Computed values

PBEsol ΔSCF on r2SCAN+rVV10 geometries predicts that a C atom (in a molecule with no bond to the surface; bonded to 3 H and C; one of 3 alike) of intact adsorbed (3-aminopropyl)triethoxysilane on α-cristobalite SiO2(101) with 4.9 single silanols per nm² (coverage 0.61 per nm²) (remark: not checked against measurements) has a core-level C 1s binding-energy shift (relative to C bonded to 3 H and C in gaseous APTES) of -0.13 eV.

binary-encounter-Bethe (BEB) theory on Hartree-Fock orbitals with an ωB97M-V threshold gives gaseous PbS2 (name: lead disulfide) (remark: not checked against measurements; too low, as an outer core shell is left out) a total cross section for ionization by electron impact at 10 eV of 0.177 Å², a total cross section for ionization by electron impact at 12 eV of 1.27 Å², a total cross section for ionization by electron impact at 15 eV of 3.58 Å², a total cross section for ionization by electron impact at 20 eV of 6.53 Å², a total cross section for ionization by electron impact at 30 eV of 9.78 Å² and a total cross section for ionization by electron impact at 50 eV of 11.6 Å².

LAK on r2SCAN geometries gives an O atom (bonded to 4 Zn; 2.92 Å from the defect) at an O vacancy holding one H (charge -1; as H on metal; the missing O was bonded to 4 Zn; nearest metals Zn at 1.4 Å, Zn at 1.6 Å, Zn at 1.8 Å, Zn at 2.2 Å and Zn at 3.6 Å) in amorphous oxide of Ga and Zn in the atomic ratio 1:5 (remark: such values missed their lab check; a learned potential made the glass; metals trap two of the electrons, and in HSE06 such forms are almost never as stable as charge +1) a ¹⁷O QCC (C_Q) of -1.73 MHz.

PBEsol gives Fe on Ga's site in alpha-Ga2O3 (R-3c) (neutral, 5 unpaired electrons) a d(Fe–O) for the 3 closest O atoms of 1.93 Å, a Fe–O stretching force constant for the 3 nearest O neighbors of 6.4 eV/Å², an iron–oxygen separation for the 4th to 6th closest neighbouring oxygen atoms of 2.13 Å and a radial spring constant between iron and the 4th to 6th closest oxygen atoms of 1.3 eV/Å².

HSE06 on r2SCAN geometries predicts that an O vacancy (charge +1; the missing O was bonded to 1 Ga and 2 Zn; nearest metals Zn at 1.7 Å, Ga at 1.9 Å, Zn at 2.1 Å, Ga at 3.1 Å and Ga at 3.4 Å) in amorphous Ga-Zn oxide (Ga:Zn = 1:1) (remark: not checked against measurements; a learned potential made the glass; this form is never the stable one in HSE06) has a standard deviation of the full EPR spectrum due to In, Ga and H hyperfine splittings of 44.7 mT, a square root of the second central moment of the full EPR spectrum due to In, Ga and H hyperfine interactions without the nucleus contributing most of 2.4 mT and a spin participation ratio (as a fraction of a cell of about 160 atoms) of 0.043.

transition-state theory on optB88-vdW//r2SCAN+rVV10 predicts that the reaction SiH2(NEt2)2 → SiH(NEt2)2* + H* (SiH2(NEt2)2 = bis(diethylamino)silane) at a full inhibitor layer of (dimethylamino)trimethylsilane (bound by SiMe3(NMe2) → SiC5H14N* + ½ H2; 2.0 per nm²) on bare Mo(110) (1.54 nm² cell, gas at 10 Pa) (remark: not checked against measurements; from a constrained structure, not a true saddle; the inhibitors move aside, over an unknown barrier; the top may be a constrained point on the way into the layer; with estimated vibrations) has an Arrhenius activation energy for reaction from the adsorbed state (250 °C) of 0.72 eV, a log10 of the surface reaction rate constant relative to the adsorbed state, k in s⁻¹, T = 250 °C of 5.1, a log10 of the rate constant of the reverse reaction in s⁻¹ at 250 °C of -0.6 and a log10 of the reaction probability at 250 °C of -7.3.

LAK on r2SCAN geometries gives a Ga atom (bonded to 4 O at 1.83 to 1.89 Å) in a-InGaZnO4 (melt-quench model no. 3, without defects) (remark: such values missed their lab check; a learned potential made the glass) a ⁷¹Ga quadrupolar coupling constant C_Q of 18.6 MHz.

scalar-relativistic r2SCAN gives the Cl + Ta system (two neutral atoms in free space) (for the lowest-energy unrestricted determinant found) an expectation value of S² at a separation of 0.7 Å of 2.00, an expectation value of S² at a separation of 0.8 Å of 0.00, an expectation value of S² at a separation of 0.9 Å of 0.00, an expectation value of S² at a separation of 1 Å of 0.00, an expectation value of S² at a separation of 1.1 Å of 2.01 and an expectation value of S² at a separation of 1.2 Å of 1.00.

PBEsol predicts that cubic Nb3In (No. 223) (cell and coordinates from the r²SCAN meta-GGA) (remark: the lattice has imaginary phonons at 295 K in one or more functionals) has a mean Fermi velocity vF of 2.81 ×10⁵ m/s.

harmonic transition-state theory on r2SCAN+rVV10//rev-vdW-DF2 predicts that CCHCHCHCHC(ads) → CCHCHCHCC(ads) + H(ads) on TiSi(210) (Si termination, b < c < a setting) (remark: the same calculation in rev-vdW-DF2 missed its lab check on barriers) has a log10(kf/s⁻¹) at 200 °C of -0.2, a log10(kf/s⁻¹) at 300 °C of 2.2, a log10(kf/s⁻¹) at 400 °C of 3.9 and a log10 of the backward rate constant in site⁻¹ s⁻¹ at 300 °C and unit coverages of 6.0.

RPBE gives Ti substituting for Sc at the Σ5 (310)[001] symmetric tilt grain boundary in L12 Al3Sc (one solute atom per 1.06 nm²) (remark: not checked against measurements) a min E_seg vs. substitutional solute in bulk Al3Sc (E_seg < 0: segregation favored) of -0.23 eV.

r2SCAN predicts that interstitial nitrogen at the (114)/[1-10] symmetric tilt boundary in MoSi2 (C11b structure) (solute coverage of one atom per 0.81 nm²) (remark: not checked against measurements; the host has moments that may be an artifact; the fracture surfaces are metastable) has a change in ideal work of separation per segregant atom, Rice-Wang thermodynamic model, segregant at its most favourable site on either fracture surface (negative if embrittling) of -1.72 eV, a change in the Griffith work of interfacial separation due to the solute (most stable site on either fracture surface) of -0.34 J m-2 and a ΔE_seg,surf vs interstitial site in bulk MoSi2, most stable site on either fracture surface, negative if bound of -4.33 eV.

r2SCAN gives an O atom (bonded to 1 In, 1 Ga and 1 Zn; 2.49 Å from the defect) at an O vacancy holding one H (charge -1; as H on metal; the missing O was bonded to 2 In and 1 Ga; nearest metals Ga at 1.5 Å, In at 1.7 Å, In at 2.3 Å, Ga at 3.8 Å and In at 3.9 Å) in amorphous In-Ga-Zn oxide (In:Ga:Zn = 2:1:1) (remark: not checked against measurements; a learned potential made the glass; metals trap two of the electrons, and in HSE06 such forms are almost never as stable as charge +1; without the cell's charged background, about 0.2 eV higher per unit of positive charge; with the core hole its sign may differ) an initial-state chemical shift of the O 1s binding energy from its mean in the defect-free film of -0.07 eV and an initial-state oxygen 1s core-electron binding energy minus that of the same atom without the defect of 0.06 eV.

r2SCAN+rVV10 predicts that the reaction C3H9Si* + H2 → C3H10Si + H* at a full inhibitor layer of (dimethylamino)trimethylsilane (bound by SiMe3(NMe2) → SiC3H9* + C2H6N*; 1.3 per nm²) on clean C54-TiSi2(001) surface (A = 1.57 nm² per cell) (remark: this method missed its lab check on layers' densities and losses; the slab has a lower form) has a reaction energy including product desorption, relative to the separated reactants of 0.49 eV.

harmonic transition-state theory on optB88-vdW//rev-vdW-DF2 gives the reaction chain-C6* → 2 CCC* on Al/Co-terminated CoAl(110) (chain-C6: a chain of bare carbon atoms) (remark: the same calculation in rev-vdW-DF2 missed its lab check on barriers; the program warned about an electronic state) a log10 of the backward rate constant in site⁻¹ s⁻¹ at 300 °C and unit coverages of -1.0.

r2SCAN+rVV10 on r2SCAN geometries gives an extra Cu atom in amorphous ZrO2 (charge +1, mean over cells) (remark: not checked against measurements; a learned potential made the glass) a migration barrier over 10 Å from the lowest-energy site of 2.16 eV.

r2SCAN+rVV10//rev-vdW-DF2 predicts that dissociation of adsorbed CH3CCH into CH3CC* and H* on Al-terminated Al3Ti(110) (remark: not checked against measurements) has a reaction energy with each species adsorbed separately of 0.60 eV.

PBEsol predicts that Ce-doped antipolar orthorhombic Pbca Hf0.5Zr0.5O2 with 37.5% of the cation sites occupied by Ce (stress-free, Ce12Hf10Zr10O64 SQS supercell, one configuration) has a shortest axis of the pseudocubic unit cell of 5.208 Å, a pseudocubic lattice parameter bpc, with apc ≤ bpc ≤ cpc of 5.215 Å and a longest edge of the pseudocubic cell of 5.307 Å.

r2SCAN+rVV10 predicts that one Sb atom on free-standing graphene with a divacancy whose 4 rim atoms are replaced by N and O in turn (at the transition state for passing through) has a sheet distortion energy (E_dist) of 2.84 eV.

harmonic transition-state theory on optB88-vdW//rev-vdW-DF2 predicts that dissociation of adsorbed CH3NH into CH3N* and H* on Al-terminated Al3Ta(110) (remark: the same calculation in rev-vdW-DF2 missed its lab check on barriers) has a log10(kf/s⁻¹) at 200 °C of 0.5, a log10(kf/s⁻¹) at 300 °C of 2.8, a log10(kf/s⁻¹) at 400 °C of 4.5 and a log10 of the backward rate constant in site⁻¹ s⁻¹ at 300 °C and unit coverages of 4.4.

rev-vdW-DF2 gives an ordered monolayer of the carboxylic acid C5H10O2 (R-COOH → RCOO* + ½ H2, R = butyl) on clean Ag(111) single-crystal surface (2-molecule cell, 3.97 molecules/nm²) (remark: this kind of calculation missed its lab check; such tilts were far too large) an average tail tilt angle from the surface normal of 56 deg.

RPBE//r2SCAN+rVV10 predicts that the etch reaction NiCl2(s) + 2 CH4(g) → Ni(CH3)2(g) + 2 HCl(g) of bulk NiCl2 (R-3m) (remark: only r2SCAN+rVV10 has a lab check's verdict; another spin state is close in energy) has an overall reaction energy per atom removed of 3.99 eV.

r2SCAN molecular dynamics predicts that the Si primary knock-on atom (PKA) in cubic silicon (No. 227) (PKA bonded to 4 Si, 144-atom supercell, T = 0 K, recoil about 3° off [221] and 19° from the direction to a bonded neighbor, impact parameter 0.8 Å with the Si atom 2.2 Å ahead, single trajectory at a PKA energy of 15.7 eV) has a PE at 3.27 fs, referenced to the perfect lattice of 0.98 eV, a PE at 5.54 fs, referenced to the perfect lattice of 3.08 eV, a PE at 8.06 fs, referenced to the perfect lattice of 6.28 eV, a PE at 11.22 fs, referenced to the perfect lattice of 7.96 eV, a PE at 16.68 fs, referenced to the perfect lattice of 4.55 eV and a PE at 24.25 fs, referenced to the perfect lattice of 5.06 eV.

LDA gives Mg-doped polar orthorhombic ZrO2 (Pca2₁) with Mg on 3.12% of cation sites and charge-compensating vacancies on 1.56% of O sites ((001) epitaxial film, -2% biaxial strain, alloy modeled by one Zr31MgO63 SQS) (remark: not checked against measurements) a theoretical bandgap (counting any defect levels) of 3.58 eV.

PBE0-D3(BJ)//ωB97X-D3(BJ) predicts that the appearance of F⁺ from gaseous SnFI2 under electron impact (co-products: SnI2 + 2 e⁻) (remark: not checked against measurements) has a thermochemical onset at 0 K of 20.53 eV.

PBE0-D3(BJ) on r2SCAN+rVV10 geometries gives the reaction Si-H + H2 → Si-H + H2 of one molecule with one Si-H bond in hydrogenated amorphous silicon (a-Si:H) containing 10% hydrogen (H12Si108 supercell) (at one 1.49 Å bond picked for a low transition state, with the attacked Si bonded to 2 H and 2 Si, and the leaving H to 1 Si) (remark: not checked against measurements; a learned potential made the glass; some cells of the glass have a lower form) an insertion energy of the intact molecule from the gas phase to a site beside the bond in the empty glass of -0.16 eV.

ωB97M-V//r2SCAN+rVV10 gives an inhibitor layer of (3-aminopropyl)triethoxysilane (bound by APTES + OH* → SiC9H22NO3* + H2O) on amorphous Al2O3 with 7.2 OH per nm² (1.11 nm² cell) (remark: r2SCAN+rVV10 missed its lab check on layers' densities and losses; another form of the layer is likelier; one patch of a glass that a learned potential made; some protons have moved; the full layer is unfavourable at 200 °C and 100 Pa; the slab has a lower form) a reaction energy per newly adsorbed molecule as the surface density rises from 1.8 to 2.7 molecules/nm² of -0.40 eV and a reaction energy per newly adsorbed molecule as the surface density rises from 2.7 to 3.6 molecules/nm² of 0.97 eV.

RPBE ΔSCF on r2SCAN+rVV10 geometries predicts that a C atom (bonded to H and 2 N) of intact adsorbed imidazole on Ru(0001), with a quarter layer of O in hcp hollows (2×2) (coverage 0.99 per nm²) (remark: not checked against measurements) has a core-level C 1s binding-energy shift (relative to C bonded to H and 2 N in gaseous imidazole, after adding the adsorbate-free surface's work function) of -0.85 eV.

r2SCAN+rVV10 gives a neutral Be atom on Al's site in bare AlN(10-10) (A = 1.23 nm² per surface cell) (remark: this method missed its lab check; a carrier lies partly on the slab's underside; includes a rearrangement of the surface; may include the trapping of the dopant's carrier) a 6th-to-2nd-layer segregation energy, negative when segregation is favoured of -0.51 eV and a fourth-layer segregation energy, referenced to the sixth layer, negative if favourable of -0.29 eV.

HSE06-D3(BJ)//r2SCAN+rVV10 predicts that the reaction Hf(PMe3)* + PMe3(g) → Hf(PMe3)2* at a top Hf atom (originally bonded to 6 F) on a-HfF4 (surface area of 1.39 nm² per cell) (remark: not checked against measurements; a state may be metastable; one site of one small amorphous model) has a ligand uptake energy (negative = exothermic) of -0.54 eV.

B2GP-PLYP-D3(BJ)//ωB97X-D3(BJ) gives the gas-phase dissociative ionization e⁻ + GeCpCl3 → GeCl3⁺ + Cp + 2 e⁻ (remark: not checked against measurements) a thermochemical onset at 0 K of 11.16 eV.

RPBE//rev-vdW-DF2 gives adsorbed CH3C(CH)O on Al/Rh-terminated RhAl(110) (remark: the same calculation in rev-vdW-DF2 missed its lab check) a ΔE_form with CH4, H2O and H2 gases as the energy reference of 3.85 eV.